- P63mc GaN containing 2.7×10²¹ cm⁻³ of Sn_N substitutional defects (6.25% of N sites), neutral dopants in a periodic supercell, undoped r2SCAN lattice parameters, without SOC: HSE06 on r2SCAN geometries (remark: not checked against measurements) calculated mean energy of the minority-spin Sn p level in the gap (above the valence band edge) 1.61 eV, calculated bottom of the minority-spin Sn p level in the gap (above the valence band edge) 1.16 eV, calculated top of the minority-spin Sn p level in the gap (above the valence band edge) 1.88 eV, filling of the minority-spin Sn p level in the gap 100 %, share on Sn of the minority-spin Sn p level in the gap 36 %
- GaN (space group P63mc) with 1.39% Sn occupancy of the N sites (6.1×10²⁰ Sn atoms per cm³), neutral dopants in a periodic supercell, undoped r2SCAN lattice parameters, without SOC: DFT (r2SCAN) (remark: not checked against measurements) calculated mean energy of the minority-spin Sn p level in the gap (above the valence band edge) 1.51 eV, calculated bottom of the minority-spin Sn p level in the gap (above the valence band edge) 1.26 eV, calculated top of the minority-spin Sn p level in the gap (above the valence band edge) 1.69 eV, filling of the minority-spin Sn p level in the gap 67 %, share on Sn of the minority-spin Sn p level in the gap 34 %
- F-43m InP host with tin incorporated at 3.12% of the phosphorus lattice positions (6.1×10²⁰ cm⁻³), neutral dopants in a periodic supercell, lattice constants fixed at the undoped r2SCAN+rVV10 values, without SOC: LAK on r2SCAN geometries (remark: not checked against measurements; its carriers are neither clearly free nor bound; the valence band edge is ill-defined) calculated mean energy of the minority-spin Sn p level in the gap (above the valence band edge) 0.16 eV, calculated bottom of the minority-spin Sn p level in the gap (above the valence band edge) -0.05 eV, calculated top of the minority-spin Sn p level in the gap (above the valence band edge) 0.33 eV, filling of the minority-spin Sn p level in the gap 82 %, share on Sn of the minority-spin Sn p level in the gap 28 %